Calculated properties

With PBEsol, we obtain for an ultrathin sheet of ordered Cd0.5Zn0.5F2 (+1.2% uniaxial strain along the shortest lattice vector) an in-plane transverse strain of -0.424 %. With PBEsol, we obtain for an ultrathin sheet of CdMnCl4 (-1% in-plane uniaxial strain perpendicular to the shortest lattice vector) an in-plane transverse strain of 0.330 %. Calculations on a sheet of In6Se5S (+2% uniaxial strain along a shortest lattice vector) with r2SCAN yield an in-plane transverse strain of -0.592 %. Calculations on a sheet of SnGeS4 (+2% uniaxial strain in its plane, at right angles to a shortest lattice vector) with PBE yield an in-plane transverse strain of -0.480 %. Calculations on an ultrathin sheet of ordered Hf0.5Zr0.5Se2 (-2.4% in-plane uniaxial strain perpendicular to the shortest lattice vector) with PBEsol yield an in-plane transverse strain of 0.525 %. Calculations on an ultrathin sheet of tungsten disulfide (WS2) (+6% uniaxial strain along the shortest lattice vector) with PBE yield an in-plane transverse strain of -0.652 %. With PBEsol, we obtain for a sheet of HfSnSeS3 (-1% uniaxial strain along a shortest lattice vector) an in-plane transverse strain of 0.246 %. With PBEsol, we obtain for a sheet of NbWS4 (-2% uniaxial strain in its plane, at right angles to a shortest lattice vector) an in-plane transverse strain of 0.577 %. With r2SCAN, we obtain for an ultrathin sheet of lead(II) oxide (PbO) (-1.2% in-plane uniaxial strain perpendicular to the shortest lattice vector) an in-plane transverse strain of 0.330 %. With PBE, we obtain for an ultrathin sheet of ordered Hf0.5Zr0.5SeTe (+1.5% uniaxial strain along the shortest lattice vector) an in-plane transverse strain of -0.287 %. Calculations on an ultrathin sheet of arsenic trisulfide (As2S3) (-1% in-plane uniaxial strain perpendicular to the shortest lattice vector) with PBEsol yield an in-plane transverse strain of 0.389 %. With rev-vdW-DF2, we obtain for a sheet of SnGeS2 (-0.75% uniaxial strain in its plane, at right angles to a shortest lattice vector) an in-plane transverse strain of 0.336 %. With PBEsol, we obtain for a sheet of MoReS4 (+0.5% uniaxial strain along a shortest lattice vector) an in-plane transverse strain of -0.096 %. Calculations on an ultrathin sheet of ordered W0.5Mo0.5S2 (-2% in-plane uniaxial strain perpendicular to the shortest lattice vector) with r2SCAN yield an in-plane transverse strain of 0.511 %. Calculations on an ultrathin sheet of GeAsSe (+1% in-plane uniaxial strain perpendicular to the shortest lattice vector) with PBE yield an in-plane transverse strain of -0.587 %. With LDA, we obtain for an ultrathin sheet of Zr2SnPtSe8 (+1.6% uniaxial strain along the shortest lattice vector) an in-plane transverse strain of -0.431 %. Calculations on an ultrathin sheet of SnPtSe4 (-1.2% in-plane uniaxial strain perpendicular to the shortest lattice vector) with PBE yield an in-plane transverse strain of 0.245 %. With PBE, we obtain for an ultrathin sheet of ZrSnSSe3 (+2.4% uniaxial strain along the shortest lattice vector) an in-plane transverse strain of -1.013 %. Calculations on an ultrathin sheet of molybdenum ditelluride (MoTe2) (+2% in-plane uniaxial strain perpendicular to the shortest lattice vector) with PBE yield an in-plane transverse strain of -1.342 %. With r2SCAN, we obtain for an ultrathin sheet of ordered WS0.5Se1.5 (+0.8% in-plane uniaxial strain perpendicular to the shortest lattice vector) an in-plane transverse strain of -0.161 %. Calculations on an ultrathin sheet of TaWS4 (+0.75% in-plane uniaxial strain perpendicular to the shortest lattice vector) with PBEsol yield an in-plane transverse strain of -0.188 %. Calculations on an ultrathin sheet of ordered Sn0.5Ge0.5O (+1.2% uniaxial strain along the shortest lattice vector) with PBE yield an in-plane transverse strain of 0.190 %. With PBE, we obtain for a sheet of SnGeSb4Te8 (+1.6% uniaxial strain in its plane, at right angles to a shortest lattice vector) an in-plane transverse strain of -0.405 %. With PBE, we obtain for an ultrathin sheet of ordered Hf0.5Zr0.5S2 (+2% in-plane uniaxial strain perpendicular to the shortest lattice vector) an in-plane transverse strain of -0.341 %.